Simulation summary

* an isolated pair of neutral Sr and Hf atoms, lowest electronic state found, head-on collision, by centre-of-mass energy: scalar-relativistic PBE0 (remark: not checked against measurements) distance of closest approach (at 300 eV) 0.935 Å, distance of closest approach (at 1000 eV) 0.689 Å, distance of closest approach (at 3000 eV) 0.510 Å
* gas-phase reaction Rh(acac)(cod) → Rh(CH3)(cod) + CH3C(O)CHCO, acac: acetylacetonate, cod: 1,5-cyclooctadiene: optB88-vdW//PBE0-D3(BJ) (remark: the same calculation in ωB97M-V missed its lab check on main-group barriers; the saddle lies below the separated products; a bond opens before this saddle, over an unknown barrier) activation enthalpy at 298 K (one step) 148.4 kJ/mol
* tetragonal TiAl [P4/mmm], slip by 1/6[11-2] on the (111) plane, 2% biaxial tensile strain in the plane: PBEsol on r2SCAN geometries (remark: not checked against measurements) unstable stacking fault energy (relaxed only along the normal) 358 mJ/m², fault energy after the whole slip (relaxed only along the normal) 167 mJ/m²
* isolated Cl⁰–Xe⁰ atom pair, lowest-lying state found, measured from the free-atom dissociation limit: scalar-relativistic r2SCAN (remark: not checked against measurements) interaction energy (2 Å apart) 4.002 eV, interaction energy (2.2 Å apart) 1.611 eV, interaction energy (2.4 Å apart) 0.482 eV, interaction energy (2.6 Å apart) -0.002 eV, interaction energy (2.8 Å apart) -0.172 eV
* the aqueous cleavage of the Si-C bond of Si(OH)3-C≡CH (a cluster model of a low-k film, as made or after a plasma) by HF, 3 further explicit waters, etchant at 1 mol/L, associative path: PBE0-D3(BJ)/SMD//B3LYP-D4 (remark: this method missed its lab check; the change with temperature is unreliable) log10 of the Eyring rate per bond in s⁻¹ (80 °C, 1 mol/L of etchant) -0.9
* vacuum-separated HfO2 (101) slab containing 5 cation planes and constructed from the tetragonal structure (space group P42/nmc), indexed using lattice constants 3.6 × 3.6 × 5.2 Å, O-to-N exchange, 1 × (3 O out, 2 N in) per face per lateral cell of 45 Å²: r2SCAN+rVV10 (remark: not checked against measurements; it may have no barrier to the lower form; only metastable) mean bond length in cation layer 1 (counted from the surface, mean of both faces) 2.111 Å, mean bond length in cation layer 2 (counted from the surface, mean of both faces) 2.169 Å, mean bond length in cation layer 3 (counted from the surface, mean of both faces) 2.146 Å
* wurtzite AlN [P6_3mc], silicon-on-nitrogen substitution (Si(N)), most favourable atomic arrangement for each defect charge: r²SCAN (remark: not checked against measurements) relaxation volume (charge 0) 18.2 Å³, slope of the formation energy with tensile biaxial strain in the (001) plane (charge 0) -342 meV/%, slope of the formation energy with tensile strain under uniaxial stress along [100] (charge 0, minimum over orientations) -158 meV/%, slope of the formation energy with tensile strain under uniaxial stress along [100] (charge 0, maximum over orientations) -104 meV/%
* gas-phase reaction Se(NEtMe)2 + NH3 → Se(NH2)(NEtMe) + HNEtMe: ωB97M(2)//PBE0-D3(BJ) (remark: not checked against measurements) reaction enthalpy at 298 K 15.9 kJ/mol
* clean copper (111) surface, ordered monolayer of the carboxylic acid C7HF5O2 (R-COOH → RCOO* + ½ H2, R = pentafluorophenyl), coverage 3.04 molecules nm⁻², 1 per surface cell: BEEF-vdW on rev-vdW-DF2 geometries (remark: not checked against measurements) reaction energy per molecule (from the uncoated surface and the gas, negative if favourable) -0.70 eV, work function of the uncoated surface 4.97 eV
* gas-phase reaction Rh(iPr-amd)(cod) + H2 → RhH(cod) + HiPr-amd, cod: 1,5-cyclooctadiene, iPr-amd: N,N'-diisopropylacetamidinato: transition-state theory on PBE0-D3(BJ) (remark: not checked against measurements; the saddle lies below the separated products; oxidative addition wasn't searched) log10 of the rate per molecule in s⁻¹ under 100 Pa of the co-reactant (200 °C) -3.5, log10 of the rate per molecule in s⁻¹ under 100 Pa of the co-reactant (300 °C) -2.3, log10 of the rate per molecule in s⁻¹ under 100 Pa of the co-reactant (400 °C) -1.4
* amorphous SiO2 surface with an OH density of 4.1 nm⁻², benzaldehyde adsorbed, surface cell area 1.45 nm²: transition-state theory on HSE06-D3(BJ)//r2SCAN+rVV10 (remark: not checked against measurements; one patch of a glass that a learned potential made; the slab has a lower form) Arrhenius activation energy of molecular desorption (250 °C) 1.31 eV, log10 of the rate constant of molecular desorption in s⁻¹ (150 °C) 2.9, log10 of the rate constant of molecular desorption in s⁻¹ (250 °C) 5.9, log10 of the rate constant of molecular desorption in s⁻¹ (350 °C) 7.9, log10 of the rate constant of molecular desorption in s⁻¹ (450 °C) 9.3
* isolated Ne⁰–Cs⁰ atom pair, neon projectile, cesium target at rest, energies in the laboratory system, classical scattering by the repulsive branch of the lowest state identified: scalar-relativistic r2SCAN (remark: not checked against measurements) nuclear stopping cross section (at 115 eV) 95.3 eV Å², nuclear stopping cross section (at 346 eV) 171 eV Å², nuclear stopping cross section (at 1152 eV) 283 eV Å²